First-principles data

Q: What does DFT (r2SCAN) give for LiTi$_2$V$_2$O$_6$ (space group C2) (element: Li)?
A: The mean binding energy of Li in the voids is 1.13 eV per atom, the mean voltage on filling with Li is 1.13 V, the swelling on filling with Li is 1.9 %, the energy above rivals once filled with Li is 24 meV per atom and the largest strain on filling it with Li is 2.3 %.

Task: estimate the r2SCAN+U result for CrAs2O7 (space group P1) (element: Li).
Answer: mean binding energy of Li in the voids 5.00 eV per atom, mean voltage on filling with Li 5.00 V, swelling on filling with Li 5.1 %, Li atoms taken up per formula unit 1 and energy above rivals once filled with Li -13 meV per atom